Simulation summary

Task: estimate the r2SCAN+rVV10 result for I4/mmm In(110)/Fm-3m RbI(100), coincidence cell 2.
Answer: shortest distance across 3.39 Å and interface dipole 0.595 eV

Task: estimate the r2SCAN+rVV10 result for Fm-3m Cu(110)/Cmc21 Ge2ON2(110).
Answer: shortest distance across 1.89 Å and interface dipole -1.01 eV

Task: estimate the r2SCAN+rVV10 result for Pm-3m PrCd(110)/P63/mmc K3Sb(10-10).
Answer: shortest distance across 3.18 Å and interface dipole 1.94 eV

Q: What does r2SCAN+rVV10 give for Fm-3m Al(111) on P-421m BaSe3(100)?
A: The shortest distance across is 2.42 Å and the interface dipole is -1.01 eV.

Task: estimate the r2SCAN+rVV10 result for Pm-3m TmIn3(100)/Fm-3m MgO(100).
Answer: shortest distance across 2.36 Å and interface dipole 1.92 eV

Q: What does r2SCAN+rVV10 give for F-43m CuCl(100)/Cmc21 Bi2SiO5(100)?
A: The shortest distance across is 1.95 Å and the interface dipole is 1.21 eV.

Q: What does r2SCAN+rVV10 give for P63/mmc Co(0001) on P-3c1 Mg4Ta2O9(0001)?
A: The shortest distance across is 2.80 Å and the interface dipole is 1.12 eV.

Task: estimate the r2SCAN+rVV10 result for I4/m Ti5Se4(110)/Fm-3m MgSe(100).
Answer: shortest distance across 2.87 Å and interface dipole 0.277 eV

Q: What does r2SCAN+rVV10 give for P4/mmm TiAlN2(001) [rock salt (100)] on Fm-3m LiF(100)?
A: The shortest distance across is 2.07 Å and the interface dipole is 1.49 eV.

Task: estimate the r2SCAN+rVV10 result for P-6m2 WC(10-10)/Ia-3 In2O3(110).
Answer: shortest distance across 1.38 Å and interface dipole 1.29 eV

Q: What does r2SCAN+rVV10 give for I4/mmm TaNi2(001)/Fm-3m MgO(100)?
A: The shortest distance across is 2.10 Å and the interface dipole is 2.38 eV.

Task: estimate the r2SCAN+rVV10 result for I4/mcm Ta2B(001)/Fd-3m ZnGa2O4(100).
Answer: shortest distance across 2.03 Å and interface dipole -0.201 eV

Q: What does r2SCAN+rVV10 give for P42/n Nb3Si(100)/P63/mmc Na3Sb(10-11)?
A: The shortest distance across is 2.75 Å and the interface dipole is 1.87 eV.

Task: estimate the r2SCAN+rVV10 result for Pm-3m FeCo(110)/Fm-3m MgO(100).
Answer: shortest distance across 2.16 Å and interface dipole 2.16 eV

Task: estimate the r2SCAN+rVV10 result for Cmcm YGe3(021) on F-43m BeS(110).
Answer: shortest distance across 2.22 Å and interface dipole -0.143 eV

Q: What does r2SCAN+rVV10 give for R-3m PtCoO2(11-20)/P63/mmc WSe2(0001), coincidence cell 2?
A: The shortest distance across is 2.61 Å and the interface dipole is 0.410 eV.

Task: estimate the r2SCAN+rVV10 result for Fd-3m LaRu2(100)/Fm-3m SrO(100).
Answer: shortest distance across 2.11 Å and interface dipole 2.16 eV

Task: estimate the r2SCAN+rVV10 result for P63/mmc C(0001)/Fm-3m K2Se(111).
Answer: shortest distance across 3.18 Å and interface dipole 0.976 eV

Q: What does r2SCAN+rVV10 give for Pm-3m NbRh3(110)/Fm-3m CaS(100), coincidence cell 2?
A: The shortest distance across is 2.43 Å and the interface dipole is 1.63 eV.

Task: estimate the r2SCAN+rVV10 result for P42/mnm TaO2(110)/P-3m1 MgI2(0001).
Answer: shortest distance across 3.21 Å and interface dipole 0.110 eV

Task: estimate the r2SCAN+rVV10 result for Pm-3m TbHg(100)/F-43m ZnSe(100).
Answer: shortest distance across 2.72 Å and interface dipole -2.42 eV

Q: What does r2SCAN+rVV10 give for Pm-3m FeCo(110)/Pm-3m BaSnO3(110)?
A: The shortest distance across is 1.96 Å and the interface dipole is 0.384 eV.

Task: estimate the r2SCAN+rVV10 result for Pbam Y4C5(010) on Fd-3m C(110), fit 3.
Answer: shortest distance across 1.48 Å

Task: estimate the r2SCAN+rVV10 result for Pnma CaH2(001)/4H SiC(0001)A.
Answer: shortest distance across 1.62 Å

Q: What does r2SCAN+rVV10 give for R-3c LaAlO3(01-12)/I41/amd TiO2(112), coincidence cell 2?
A: The shortest distance across is 1.76 Å.

Q: What does r2SCAN+rVV10 give for P63/mmc Ti(0001)/Fd-3m C(100), coincidence cell 4?
A: The shortest distance across is 2.07 Å and the interface dipole is -0.266 eV.

Task: estimate the r2SCAN+rVV10 result for F-43m GaN(110)/I-42d SiO2(101).
Answer: shortest distance across 1.70 Å

Task: estimate the r2SCAN+rVV10 result for Im-3m Fe(110)/P3221 SiO2(01-11).
Answer: shortest distance across 1.94 Å

Q: What does r2SCAN+rVV10 give for Fm-3m Au(111)/P-3m1 SrMg2N2(0001)?
A: The shortest distance across is 2.47 Å and the interface dipole is 2.29 eV.

Task: estimate the r2SCAN+rVV10 result for R-3m PtCoO2(0001) on R-3c Al2O3(01-12), fit 3.
Answer: shortest distance across 2.07 Å and interface dipole 0.269 eV

Q: What does r2SCAN+rVV10 give for P-6m2 ZrTe(10-11)/F-43m BN(110)?
A: The shortest distance across is 2.23 Å and the interface dipole is -1.51 eV.

Task: estimate the r2SCAN+rVV10 result for P42/mnm MoO2(100)/I-42d AgAlTe2(103), coincidence cell 2.
Answer: shortest distance across 1.75 Å and interface dipole 0.669 eV